Computed values

| compound | space group | system | functional | remark | photon energy at which absorption reaches 1 per μm [eV] |
|---|---|---|---|---|---|
| Ca(SeCN)2 | #15 | gap: HSE06, wavelength: 589, thickness: 500 | r2SCAN with independent particles and HSE06's gap, where absorption reaches 1 per μm | by direct transitions alone, 0.26 eV above the indirect gap | 4.35 |
| BaCuScS3 | #63 | gap: HSE06, wavelength: 589, thickness: 500 | r2SCAN with independent particles and HSE06's gap, where absorption reaches 1 per μm | by direct transitions alone, 0.69 eV above the indirect gap | 2.49 |
| Sr3Nb2O8 | R-3m | gap: G0W0, wavelength: 589, thickness: 500 | r2SCAN with independent particles and G0W0's gap, where absorption reaches 1 per μm | 0.34 eV above the gap | 6.81 |
| hafnon (HfSiO4) | - | gap: HSE06, wavelength: 193, thickness: 500 | r2SCAN with independent particles and HSE06's gap, where absorption reaches 1 per μm | by direct transitions alone, 0.39 eV above the indirect gap | 7.63 |